Calculated properties

PdAlIrO6 (P-31c) | r2SCAN meta-GGA | magnetization 0.26 T | electron spin polarisation at ε_F -71 %
RaPbSi2O6 (Cmcm) | r2SCAN meta-GGA | electron band mass 0.82 m_e